Computed values

crystal, space group, system, theory, remark, result
cubic C1 Rh3 Sc1, Pm-3m, DFT-r2SCAN optimised crystal structure, PBEsol, "its Fermi surface is small, so slight doping could change this greatly", "specific Sharvin conductance, (001) plane 0.0498 ×10¹⁵ S/m²; specific Sharvin conductance, (110) plane 0.0458 ×10¹⁵ S/m²; specific Sharvin conductance, (111) plane 0.0456 ×10¹⁵ S/m²"
amorphous indium gallium zinc oxide with an atomic ratio of In:Ga:Zn = 5:1:6, -, "In atom (bonded to 5 O; 3.32 Å from the defect) at an O vacancy (charge +2; the missing O was bonded to 3 In; nearest metals In at 2.3 Å, In at 2.5 Å, In at 3.0 Å, In at 3.2 Å and In at 3.3 Å)", r2SCAN, "not checked against measurements; a learned potential made the glass; includes a lasting rearrangement of the glass; without the cell's charged background, about 0.2 eV higher per unit of positive charge; with the core hole its sign may differ", initial-state ΔBE(In 1s) vs. the In mean in the defect-free film 0.10 eV; initial-state ΔBE(In 1s) vs. the same atom without the defect 0.00 eV
single interstitial Ca atom in a-InGaZnO4, -, "q = +2, mean over supercells", r2SCAN, a learned potential made the glass, "Bader net charge q_B of Ca at the initial site of the migration path 1.61 e; M_tot at the migration IS 0 μ_B; nearest-neighbour distance of Ca in the initial state of migration 2.25 Å; deformation energy of the glass, initial site of the hop 2.89 eV"
SiF4 adsorbed on the bare (111) facet of Ni, -, "undissociated, 1.20 molecules/nm²", r2SCAN+rVV10, -, "slab deformation energy 0.00 eV; ΔE_def of the adsorbate 0.00 eV; interaction term of the adsorption energy, with adsorbate and surface in their deformed geometries -0.32 eV; E_c^nl contribution to E_ads -0.22 eV; ΔE_ZPE on adsorption 0.01 eV; highest-frequency harmonic mode of the adsorbate 1022 1/cm"
InGaZnO4 with an amorphous structure, -, "H atom (neighbours Ga at 1.61 Å (which has 3 O), Zn at 1.77 Å (3 O); nearest O at 2.62 and 2.76 Å) at an O vacancy holding one H (charge +1; as H on metal; the missing O was bonded to 2 Ga and 1 Zn; nearest metals Ga at 1.8 Å, Zn at 2.0 Å, Ga at 2.8 Å, In at 2.9 Å and In at 3.4 Å)", LAK on r2SCAN geometries, "such values missed their lab check, which had only other elements; a learned potential made the glass; includes a lasting rearrangement of the glass", nuclear quadrupole coupling constant C_Q of ²H 0.075 MHz; η_Q 0.33
"otherwise clean Si(001)-2×1, with one Ga atom in the nearest like top site that isn't bonded to the site", -, "reaction H* + H* → H2(g) (recombinative desorption) at neighbouring atoms of two dimers in one row (Si-H and Si-H), 2.36 nm² cell", rev-vdW-DF2//r2SCAN+rVV10, not checked against measurements; a bare dimer is flat rather than buckled in some state, "energy of reaction to the separated products 1.51 eV; ΔE_r to the adsorbed product state, prior to desorption 1.97 eV"
NiAl(110) with 1.1 fluorine atoms per square nanometre on the terrace, -, "etch step *Ni + *F → NiF(g) (the Ni is an adatom, and takes F from the terrace), surface unit cell of 0.92 nm²", rev-vdW-DF2//r2SCAN+rVV10, not checked against measurements; another form of the site takes a further ligand with no barrier; the open-shell product is less sure, "overall energy barrier, desorption included (largest energy rise from any state to any later state) 4.02 eV"
2H-MoTe2, P63/mmc, "In on Mo's site, in the growth that favours it most, with chemical potentials relative to the elements of -1.02 eV for In and -0.88 eV for Mo", r2SCAN+rVV10 with HSE06 band edges, not checked against measurements, formation energy at the VBM for charge state 0 3.16 eV; formation energy at the VBM for charge state -1 3.73 eV; formation energy at the VBM for charge state -2 4.72 eV; formation energy at the VBM for charge state -3 6.11 eV; defect formation energy E^f for a mid-gap Fermi level 3.13 eV
"wz-AlN:Ca,Si with 8.33% Ca and 8.33% Si as percentages of all cation sites", -, "(0001) layer biaxially strained by 0%, one Al40Ca4Si4N48 quasirandom cell, no configurational averaging", r2SCAN+rVV10, -, "crystal volume per cation-sublattice site 21.50 Å^3; c-to-a ratio 1.603; mean dimensionless internal parameter, u 0.3816; average biaxial film stress σ_f (compressive negative) 0.0 GPa"
(-201)-oriented freestanding β-Ga2O3 (C2/m) film 6 cation layers thick, -, "indices based on a 12.2 × 3.0 × 5.8 Å unit cell, bare surfaces", r2SCAN+rVV10, not checked against measurements, "cation interlayer distance d_1,2, counted from the surface and averaged over the two sides of the slab 1.347 Å; cation interlayer distance d_2,3, counted from the surface and averaged over the two sides of the slab 3.019 Å; cation interlayer distance d_3,4, counted from the surface and averaged over the two sides of the slab 1.842 Å"
gaseous PH2Et, -, name: ethylphosphine, binary-encounter-Bethe (BEB) theory on Hartree-Fock orbitals with an ωB97M-V threshold, not checked against measurements, 10 eV total electron ionisation (EI) cross-section 0.107 Å²; 12 eV total electron ionisation (EI) cross-section 0.524 Å²; 15 eV total electron ionisation (EI) cross-section 1.50 Å²; 20 eV total electron ionisation (EI) cross-section 3.79 Å²; 30 eV total electron ionisation (EI) cross-section 7.02 Å²; 50 eV total electron ionisation (EI) cross-section 9.48 Å²
rearranged TaCl4(OCH2CF3)⁺ → TaCl3(OCH2CF3) + Cl⁺ (gas phase), -, -, ωB97M-V//ωB97X-D3(BJ), not checked against measurements, ΔE_diss(0 K) 6.83 eV
"AlN in the flat-layer P6_3/mmc-type hexagonal structure (planarity imposed), 8.33% of cation sites occupied by Y", -, "0 GPa, Al44Y4N48 quasirandom supercell, single configuration", r2SCAN+rVV10, -, crystal volume per cation-sublattice site 20.59 Å^3; c-to-a ratio 1.266
tetragonal (P42/nmc) ZrO2 with La on 18.8% of the cation sites and compensating vacancies on 4.69% of the O sites, -, "stress-free, one quasi-random Zr26La6O61 cell", r2SCAN+rVV10, "this method missed its lab check; the tetragonal cell is distorted, and is tetragonal only on average; nearer to cubic than to tetragonal", "one third of the trace of the static dielectric tensor at fixed strain 31.4; ε_min^S (static, smallest principal value) 27.6; intermediate principal low-frequency dielectric constant at constant strain, ionic plus electronic 29.9; largest principal static dielectric constant at fixed strain 36.9"
Si-O bond-breaking step in wet etching of Ga silicate by aqueous HF2⁻ (cluster model Si(OH)3-OGa(OH)2(H2O)), -, "explicit solvation by 3 further H2O, 1 mol dm⁻³ etchant, by an associative mechanism", r2SCAN-D4/SMD//B3LYP-D4, "this method missed its lab check; the change with temperature is unreliable; the metal has fewer neighbors than in many solids, so may react far more easily than its film; the metal may hold too few waters; forms with a further bridge, which can be much lower, were left out", per-bond log10 TST rate (rate in s⁻¹) for 1 M etchant at T = 80 °C 6.3
adsorbate-free Rh(111), -, "N atom (bonded to 3 F, and to Rh of the surface) of intact adsorbed NF3, surface coverage 1.01 nm⁻²", RPBE ΔSCF on r2SCAN+rVV10 geometries, "not checked against measurements; at best metastable, as a reacted form is lower", "ΔE_B(N 1s) relative to N bound to 3 F in NF3(g), with the adsorbate-free work function φ added to the Fermi-referenced E_B -4.52 eV"
cubic N1 Zr1, Fm-3m, "Al randomly substituted for Zr, defect-to-lattice-site ratio 2.9:100, corresponding to 6% of the zirconium positions", r2SCAN on PBEsol geometries, -, density of states at the Fermi level 0.31 states/(eV atom)
monoclinic HfO2, P21/c, "substitutional fluorine on the oxygen site adjacent to the oxygen vacancy, charge 0, spin 1/2, on the O site with 4 Hf at a mean 2.20 Å and the O site with 3 Hf at a mean 2.08 Å, about C1 symmetry, nucleus: Hf with 5 O at 2.09 to 2.22 Å and 1 F at 2.21 Å, with the most spin", PBEsol on HSE06 geometries, -, spin density integrated over the atom's Voronoi cell 0.290 electrons
"wz-GaN:Mg,Zr with 8.33% Mg and 8.33% Zr as percentages of all cation sites", -, "single-domain, fully relaxed Ga40Mg4Zr4N48 supercell, one special quasi-random structure", r2SCAN, not checked against measurements, "piezoelectric coefficient e33 1.18 C m⁻²; piezoelectric coefficient e31 -0.47 C m⁻²; piezoelectric coefficient e15 -0.28 C m⁻²; substrate-clamped piezoelectric coefficient (e31,f) -0.85 C m⁻²"
clean Si0.5Ge0.5(100)-p(2×2) with buckled dimers and adsorbed SiHCl3, -, "coverage 0.82 per nm², reacted: split into SiHCl2 (on Ge) and Cl (on Si), 1 Si-Cl bond opened", ωB97M-V//r2SCAN+rVV10, the same calculation in r2SCAN+rVV10 missed its lab check; one random arrangement of the alloy; other products may be lower, adsorption energy of the reacted state relative to the gas-phase molecule (negative if exothermic) -2.33 eV
adsorbate-free W(110), -, "F atom (bonded to 2 W of the surface) of the adsorbed product of the step WF6 → WF5* + F*, surface coverage 0.88 nm⁻²", r2SCAN ΔSCF on r2SCAN+rVV10 geometries, not checked against measurements; the product may have lower forms, "ΔBE(F 1s) vs. F bonded to W in WF6(g) (adsorbate-free surface work function Φ added) -4.15 eV; F 1s XPS shift due to initial-state effects, relative to W-bound F in WF6 vapor, after adding the work function of the surface without adsorbate -0.97 eV; final-state relaxation contribution to the F 1s chemical shift from fluorine bonded to tungsten in the free WF6 molecule, vacuum-referenced by adding the adsorbate-free surface's work function -3.18 eV"
corundum (Al2O3), -, "substitutional selenium on the oxygen site, μ_tot(q = +1) = 1 μB, μ_tot(q = 0) = 0 μB", r2SCAN, one charge is never the lowest (negative U), configuration-coordinate difference ΔQ between the q = +1 and q = 0 equilibrium geometries 1.29 amu^½ Å; largest atomic displacement between the +1 and 0 charge states 0.13 Å
free-standing (0001) film of 4 cation layers cut from hexagonal (P-3m1) La2O3, -, "5 H2O adsorbed per side per 53 Å², (2×2) surface unit cell, indices of the 3.9 × 3.9 × 6.1 Å bulk cell", r2SCAN+rVV10, "not checked against measurements; the film left that phase as it relaxed, and what it became depends on the search; the phase may yet survive in DFT; sensitive to the arrangement of H; the k-mesh can miss a band edge", two-surface average ionization energy (IE) 5.31 eV; electron affinity averaged over both surfaces 1.04 eV; calculated E_g (counting any surface states) 4.27 eV
gaseous AlMe2(hfac)⁻, -, "doublet, anion of: (hexafluoroacetylacetonato)dimethylaluminium", ωB97X-D3(BJ), -, Hirshfeld partial charge on aluminum 0.53 e; Hirshfeld charge on each CH3 ligand -0.29 e; Hirshfeld charge on the hexafluoroacetylacetonato ligand -0.95 e; spin population (Hirshfeld) of the aluminum atom 0.02; sum of Hirshfeld atomic spin populations within each CH3 ligand 0; Hirshfeld spin population on the hexafluoroacetylacetonato ligand 0.98